DFT results

Calculations on hexagonal Ge1 Hf1 [P63/mmc, #194] (started as NiAs type) with DFT-HSE06 (remark: doubtful: it includes the strain energy of another functional's geometry) yield a formation energy per atom of -0.57 eV per atom.

Calculations on trigonal Al2 O6 Pb1 Zr1 [P-3m1, #164] with rSCAN yield a calculated Eg of 0.96 eV.

With DFT-r2SCAN, we obtain for orthorhombic Au1 Cu1 Zr2 [Pmm2, #25] a formation energy per atom of -0.30 eV per atom.

Calculations on cubic Cu3 Na1 S4 Ti1 [P-43m, #215] with DFT-PBEsol yield a harmonic average of the effective mass of holes over crystal directions of 0.760 m_0, an isotropic shear modulus μ (Hill approximation) of 13.95 GPa, a Young's modulus (Voigt–Reuss–Hill average) of 38.81 GPa, a C11 of 98.15 GPa and a C12 of 39.84 GPa.

Calculations on ZrHf3N4 [I4/mmm] (on the lattice of ZrTi3N4) with r²SCAN+SOC yield a density of electronic states g(E) within roughly 0.2 eV on either side of the Fermi level of 0.251 states/eV per atom.

Calculations on rhombohedral Ac1 Cs1 Se1 Te1 [R3m, #160] (+1% uniaxial strain along [11-20]) with rMGGAC yield a calculated lowest direct bandgap of 3.014 eV.

Calculations on orthorhombic Ag1 S2 Y1 [P212121, #19] (on the lattice of YAgSe2) with DFT-r2SCAN (remark: without LO-TO splitting) yield a highest optical phonon frequency at Γ of 309 cm-1.

Calculations on hexagonal Ag1 Ca1 Sb1 [P63mc, #186] with DFT-HSE06 yield a calculated lowest direct bandgap of 1.081 eV.

Calculations on tetragonal Cu1 V3 Zn1 [I4mm, #107] with PET-OMat-S (machine-learned potential) yield a cell volume per atom of 13.4 Å^3/atom.

Calculations on rhombohedral CdSnO3 (+1.2% biaxial strain in the (10-10) plane) with RS-DDH yield a calculated lowest direct bandgap of 3.290 eV. As measured, unstrained CdSnO3 (ilmenite, R-3) has a band gap of 3.07 eV.

Calculations on monoclinic ordered Zr0.5Ti0.5Te2 [P2/m, #10] (-1% uniaxial strain along [001]) with rVV10 (remark: doubtful) yield a density of electronic states g(E) within roughly 0.2 eV on either side of the Fermi level of 0.380 states/eV per atom.

Calculations on KMgRhCl6 [P312] with BEEF-vdW yield a C33 of 21.69 GPa, a C44 of 9.22 GPa, a Poisson's ratio νH in the Hill approximation of 0.292, an aggregate compressional wave velocity VP of 3.716 km/s, a polycrystalline transverse sound velocity of 2.015 km/s and a Debye characteristic temperature from elastic data of 222.1 K.